We ran MS0 on Cs2NiBrCl5 in I4mm (+2.4% biaxial strain in the (001) plane, other dimensions held) and found that its calculated VBM–CBM gap is 1.2 eV.

We ran PET-MAD-S 1.6 (machine-learned potential) on Al4Y2InN7 in R3m, #160 and found that its E_f is -1.2 eV per atom.

When Ti2TaC in P63/mmc is calculated with HSE06 hybrid DFT, the E_f is -0.5 eV per atom.

When GaHgSbS in R3m, #160 is calculated with DFT (PBEsol) (remark: without LO-TO splitting), the highest phonon wavenumber at q = 0 (without LO–TO splitting) is 311 cm-1.